Calculated properties

Q: What does r2SCAN+rVV10 give for the reaction Ru(EtCp)2 → C14H17Ru* + H* (by C-H scission; Ru(EtCp)2 = bis(ethylcyclopentadienyl)ruthenium) at a full inhibitor layer of isopropanol (bound by iPrOH → C3H7O* + ½ H2; 3.4 per nm²), less one molecule per cell, on Cu (111), bare (slab cell with a surface area of 1.48 nm²) (remark: the inhibitors move aside, over an unknown barrier)?
A: The TS bond length of the reacting C–H pair is 1.67 Å, the TS bond length of the reacting H–Cu pair is 1.64 Å and the TS bond length of the reacting C–Cu pair is 2.00 Å.